GAM run on AgMgRbTe₂, (100)-oriented film, ~9 Å thick, outermost Te replaced by S finished: E_vac − E_VBM = 3.73 eV